First-principles data

An In atom (bonded to 5 O; to 6 O without the defect; 2.28 Å from the defect) at an O vacancy (charge +2; the missing O was bonded to 2 In and 1 Zn; nearest metals In at 2.3 Å, Zn at 2.6 Å, Zn at 2.8 Å, In at 2.9 Å and Zn at 3.2 Å) in amorphous 2:1:2 indium-gallium-zinc oxide was studied in HSE06 on r2SCAN geometries (remark: such values missed their lab check, which had only other elements; a learned potential made the glass), where its C_Q (e²qQ/h) of ¹¹⁵In equals 260 MHz.
Within r2SCAN molecular dynamics, the recoil ejection of ZnCl from the surface of wurtzite ZnO (10-10) slab, initially bare and then modified by exchanging O for 2 Cl (4.5 per nm²) (outward-normal kick to the whole ZnCl group incl. shared ligands, 1 Zn-O, 2 Zn-Cl and 1 Cl-Zn bonds to the surface, Zn 1.23 Å below the highest atom, 1.34 nm² cell, 0 K, one trajectory, 9.182 eV recoil, departing fragment = kicked atoms plus ligands that stayed on them, minus any that broke away) (remark: may be off, as the trajectory didn't conserve energy well) is found to have a peak restoring force F_max on the ejecting fragment of 2.78 eV/Å and a rise of the departing fragment at the peak restoring force of 3.72 angstrom.
Within DD-PBE0 on HSE06 geometries, the complex formed by substitutional W on the Hf site and substitutional La on the Hf site in monoclinic HfO2 (charge -1, spin 1, about C1 symmetry, nucleus: Hf with 7 O at 2.04 to 2.24 Å, 3.38 Å from the atom with the most spin) (remark: hardly checked against measurements for such a metal; the isotropic part lacks core polarization) is found to have an A_iso(¹⁷⁷Hf) of 8.85 MHz and a ¹⁷⁷Hf dipolar HFC A_dip (A∥ = A_iso + 2A_dip) of 0.28 MHz.
An O atom (bonded to 3 In and 1 Zn; 3.71 Å from the defect) at interstitial H (charge -1; as a hydroxyl; nearest metals Zn at 2.4 Å, In at 2.4 Å, Zn at 2.4 Å, In at 2.5 Å and Zn at 2.9 Å) in amorphous 5:1:6 indium-gallium-zinc oxide was studied in LAK on r2SCAN geometries (remark: such values missed their lab check; a learned potential made the glass; the structure isn't a minimum in HSE06; it may ionize in a larger cell; metals trap two of the electrons, and in HSE06 such forms are almost never as stable as charge +1; the sign means little, as η is near 1), where its electric quadrupole coupling constant C_Q of the O-17 nucleus equals 1.93 MHz.
Within LAK on r2SCAN geometries, GaN (space group P63mc) doped with 1.2×10²¹ cm⁻³ Al (2.78% of the Ga sublattice) (regularly spaced neutral dopants, constrained to the pristine r2SCAN cell, no SO coupling) (remark: not checked against measurements) is found to have a dopant scattering strength for electrons 1.21 eV from the band edge at scattering vector 0.61 Å⁻¹, as rms matrix element times cell volume of 19 eV Å³.
Within r2SCAN, the Co-Co pair (Co on Cu's site) in Cu (Fm-3m, No. 225) (supercell of 108 sites, pair 4.38 Å apart on sites 4.37 Å apart with 2 host neighbours in common, moments aligned parallel) (remark: this method missed its lab check on indium's pairs in Cu and Ag; a lower filling of the d orbitals may be missing) is found to have an Eb (positive if bound) of -0.005 eV.
Within ωB97M-V/SMD//B3LYP-D4, the third transition state in the aqueous cleavage of the Si-Si bond of SiH(OSiH3)(SiH3)-SiH3 (a cluster model of silicon's native oxide) by NH2O⁻ (3 further explicit waters, etchant at 1 mol/L, associative path; at this point: H transfer) is found to have an IAO atomic charge at the Si centre of 1.22 e and an IAO charge on the leaving Si of 0.04 e.
Within PBEsol, randomly placed Ti atoms on Ta sites in Ta (Im-3m, No. 229) (25.0 defects per 100 lattice sites) is found to have a typical nearest-neighbor distance d(Ti–Ti) of 2.84 angstrom, a typical shortest Ti–Ta distance for each Ti atom of 2.80 angstrom and a typical nearest-neighbor distance d(Ta–Ta) of 2.80 angstrom.
Substitutional Ti on the Al site in Ni2Al3 (P-3m1, No. 164) (most stable of the symmetry-inequivalent sites) was studied in r2SCAN (remark: not checked against measurements), where its dissolution energy of Ti with elemental bulk Ti and Al as reference states equals 0.70 eV.
An In atom (with a share of the trapped electrons; neighbours O at 2.06, 2.15, 2.30 and 2.40 Å; H at 1.75 Å; nearest metal Ga at 3.24 Å; 1.75 Å from the defect) at an O vacancy with one H 2.7 Å away (charge -1; as H on metal; the missing O was bonded to 3 In; the metals nearest to the vacant site are Ga at 1.6 Å, In at 2.1 Å, In at 2.1 Å, In at 2.2 Å and In at 3.9 Å) in amorphous 10:1:1 indium-gallium-zinc oxide was studied in HSE06 ΔSCF on r2SCAN geometries (remark: not checked against measurements; a learned potential made the glass; it may ionize in a larger cell; metals trap two of the electrons, and in HSE06 such forms are almost never as stable as charge +1; without the cell's charged background, about 0.2 eV higher per unit of positive charge), where its In 3d core-level shift (CLS) from the mean In binding energy in the pristine film equals -0.07 eV.
Within PBE0-D3(BJ) on r2SCAN+rVV10 geometries, the reaction Te-O + NH3 → Te-NH2 + H-O of one molecule with one Te-O bond in amorphous phase of TeO2 (scission of a representative 2.03 Å bond, with 4 O around the attacked tellurium and 2 Te subtending 123° at the leaving oxygen) (remark: barely checked against measurements; a learned potential made the glass; other bonds change too; probably about 0.2 eV too low, to judge by coupled cluster on molecules; includes the molecule's move from another atom, where it may react more easily; the attacked bond doesn't fully break) is found to have an Ea (from the molecule's lowest state next to the bond) of 2.30 eV.
The complex formed by substitutional Ti on the Hf site and substitutional La on the Hf site in HfZrO4 (Pc, No. 7) (polar orthorhombic phase, Hf and Zr in alternate (001) planes, charge 0, spin 1/2, about C1 symmetry, nucleus: Zr with 7 O at 2.03 to 2.24 Å, 3.21 Å from the atom with the most spin) was studied in PBEsol on HSE06 geometries (remark: not checked against measurements; a lower, rearranged state exists), where its CQ(⁹¹Zr) equals -30.5 MHz.
Within B2GP-PLYP-D3(BJ)//ωB97X-D3(BJ), the gas-phase dissociative electron attachment e⁻ + LaEt2(NH2) → LaEt(NH2) + C2H5⁻ (remark: not checked against measurements) is found to have a 0 K thermochemical threshold energy of 2.90 eV.
An ordered monolayer of the amine C10H6F17N (R-NH2 → RNH2*, R = 1H,1H,2H,2H-perfluorodecyl) on clean Re(0001) (1-molecule cell, 2.54 molecules/nm²) was studied in rev-vdW-DF2 (remark: this kind of calculation missed its lab check; such changes were mostly too negative), where its work function change upon coating equals -1.32 eV.
Within DD-RSH-CAM, O on Sb's site in Al4Sb3As (P-43m) (an ordered alloy) is found to have a nearest-neighbor O-Al distance (charge state +1) of 1.91 angstrom, a Δr(O) from the lattice site, q = +1 of 0.66 angstrom, a nearest-neighbor O-Al distance (charge state -1) of 1.72 angstrom and a Δr(O) from the lattice site, q = -1 of 1.18 angstrom.
Within harmonic transition-state theory on RPBE//rev-vdW-DF2, the reaction CH3OH* → CH2OH* + H* on Rh(211) precovered with 1.7 (MeCp) per nm² (1.78 nm² cell) (remark: the layer has a lower arrangement that the search missed) is found to have a base-10 logarithm of the forward reaction rate constant in s⁻¹ at 200 °C of 5.6, a base-10 logarithm of the forward reaction rate constant in s⁻¹ at 300 °C of 6.7, a base-10 logarithm of the forward reaction rate constant in s⁻¹ at 400 °C of 7.5 and a log10 of the backward rate constant in site⁻¹ s⁻¹ at 300 °C and unit coverages of 5.5.